DFT results

- Nb6 cluster on freestanding monolayer MoS$_2$ with one in 16 top S atoms missing, lowest-energy structure found, unreacted with the surface: r2SCAN+rVV10 (remark: this method missed its lab check; rests on an intact structure that is metastable against reacting with the surface) energy per atom relative to the bulk metal 1.75 eV, binding energy per atom against free atoms (positive if bound) 5.01 eV
- O(2×1)/W(110) with threefold-hollow adsorption at θ_O = 0.5, C atom (in CH3; bonded to 3 H, and to 3 W of the surface) of the adsorbed product of the step InMe3 → InMe2* + Me*, surface coverage 0.88 nm⁻²: r2SCAN+rVV10 (remark: the product may have lower forms) shortest bond length C-H 1.10 Å, longest bond length C-H 1.11 Å, shortest bond length C-W (to the surface) 2.27 Å, longest bond length C-W (to the surface) 2.65 Å, height above the adsorbate-free surface's top heavy atom 0.7 Å
- tetragonal TaTiN$_2$ (I4$_1$/amd), interstitial gold (Au$_\text{i}$) diffusion, alloy with ordered site occupancies: PBEsol on r2SCAN geometries (remark: not checked against measurements) migration barrier (along [100]) 2.15 eV, migration barrier (in all three dimensions) 2.26 eV, solution energy at the highest saddle (against bulk Au) 12.81 eV, energy of the true interstitial above the lowest form, where it takes a host atom's site 1.27 eV, migration barrier as a true interstitial, never resting on a host atom's site 1.02 eV
- attack of HF$_2$⁻ in water that breaks the Si-Si bond (SiH$_2$-SiH$_2$) of cyclic SiH$_2$(SiH$_2$)$_5$ (an a-Si cluster model), 3 additional explicit H₂O, etchant at 1 mol L⁻¹, associative reaction path: ωB97M-V/SMD//B3LYP-D4 (remark: this method missed its lab check; the change with temperature is unreliable) Gibbs energy barrier at 80 °C (largest rise from the reactants or any minimum reached first) 112.3 kJ/mol, log10 of the Eyring rate per bond in s⁻¹ (80 °C, 1 mol/L of etchant) -3.7
- a-InGaZnO (In:Ga:Zn = 10:1:1), O atom (neighbours In at 2.06 Å (which has 5 O), In at 2.10 Å (5 O), In at 2.17 Å (5 O); 2.54 Å from the defect) at an O vacancy (charge 0; the missing O was bonded to 3 In and 1 Ga; nearest metals Ga at 1.5 Å, In at 2.2 Å, In at 2.2 Å, In at 2.8 Å and In at 3.6 Å): LAK ΔSCF on r2SCAN geometries (remark: not checked against measurements; a learned potential made the glass; the structure isn't a minimum in HSE06; includes a lasting rearrangement of the glass) core-level O 1s binding-energy shift (relative to its element's mean in the defect-free film) -0.07 eV
- InP, sodium substituting for indium, charge -1, spin 1/2, about C3v symmetry, nucleus: P with 4 In at 2.56 Å, 3.86 Å from the atom with the most spin, mean of 3 alike: r2SCAN on HSE06 geometries (remark: the isotropic part lacks core polarization) isotropic ³¹P hyperfine coupling a 34.5 MHz, axial ³¹P hyperfine coupling b (A∥ = a + 2b) 19.4 MHz
- clean C54-TiSi$_2$(001), F atom (bonded to Ti of the surface; one of 3 alike) of reacted hexafluorobutadiene (split into C4F3 (on Si and Ti) and 3 × F (on Ti)), surface coverage 0.64 nm⁻²: r2SCAN ΔSCF on r2SCAN+rVV10 geometries (remark: not checked against measurements; the thin slab distorts; the surface is metastable, as it has a lower form; other products may be lower) core-level F 1s binding-energy shift (relative to F bonded to C in gaseous C4F6, a mean over 6 such atoms, after adding the adsorbate-free surface's work function) -7.12 eV, initial-state part of the F 1s shift (relative to F bonded to C in gaseous C4F6, a mean over 6 such atoms, after adding the adsorbate-free surface's work function) -3.51 eV, final-state (screening) part of the F 1s shift (relative to F bonded to C in gaseous C4F6, a mean over 6 such atoms, after adding the adsorbate-free surface's work function) -3.61 eV
- SiH$_2$Cl$_2$* dissociation into SiHCl$_2$* and H* on Si-terminated TaSi$_2$(10$\bar{1}$2) with 17.7 preadsorbed Ta atoms per nm², slab cell with a surface area of 1.53 nm²: rev-vdW-DF2 (remark: this method missed its lab check on clean surfaces' barriers; the layer has a lower arrangement that the search missed; the barrier may be far too high, as the path may not begin at the reactant's lowest pose; the saddle is mainly another motion than the bond's breaking; the clean surface's value is doubtful; further bonds break past the saddle; it binds differently on the clean surface) energy of the transition state less that on the clean surface, both relative to the gas -0.02 eV
- bare Pd(111) surface, C atom (bonded to O and 2 C, and to Pd of the surface; C-O 1.35 Å, C-C 1.43 to 1.52 Å, C-surface Pd 2.16 Å) of intact adsorbed hexafluoroacetylacetone (enol), surface coverage 0.95 nm⁻²: r2SCAN ΔSCF on r2SCAN+rVV10 geometries (remark: not checked against measurements) core-level C 1s binding-energy shift (relative to C bonded to O and 2 C in gaseous Hhfac, 1.31, 1.36 and 1.52 Å from its heavy neighbours, after adding the adsorbate-free surface's work function) -3.12 eV, initial-state part of the C 1s shift (relative to C bonded to O and 2 C in gaseous Hhfac, 1.31, 1.36 and 1.52 Å from its heavy neighbours, after adding the adsorbate-free surface's work function) 0.04 eV, final-state (screening) part of the C 1s shift (relative to C bonded to O and 2 C in gaseous Hhfac, 1.31, 1.36 and 1.52 Å from its heavy neighbours, after adding the adsorbate-free surface's work function) -3.16 eV
- Ba-doped rock-salt SrO (8 Ba replacing Sr in 16 formula units), one special quasirandom structure, stress-free, space group P1, pseudo-cubic axes ordered a ≤ b ≤ c: r2SCAN+rVV10 (remark: not checked against measurements; includes local shifts around the defects) mean polar displacement of Sr along a 0.002 Å, mean polar displacement of Sr along b 0.002 Å, mean polar displacement of Sr along c 0.002 Å, ionic polarization from formal charges 0.5 μC/cm²
- pristine monoclinic ZrO$_2$($\bar{1}$11), C atom (bonded to H, 2 C and Zr; one of 5 alike) of intact adsorbed ZrCp(NMe2)3, surface coverage 0.75 nm⁻²: PBEsol ΔSCF on r2SCAN+rVV10 geometries (remark: its lab check passed, but had no case like this) core-level C 1s binding energy (from the vacuum level of the adsorbate-free surface, calibrated to one measured line) 290.16 eV
- 6-atom Zn cluster on TiN(111) terminated by a complete NH layer at the positions of the next N layer, prior to any reaction with the substrate: RPBE (remark: the same calculation in r2SCAN+rVV10 missed its lab check; an idealized termination) energy of the heaped or upright form less the flat-lying form -0.22 eV